DFT results

PBEsol predicts that a 2D sheet of As4I4Ir3Rh (remark: doubtful: the cell and its end members may not have kept one structure) has a mixing enthalpy ΔH_mix with respect to RhAsI and IrAsI in the same 2D structure of -7.894 meV per atom.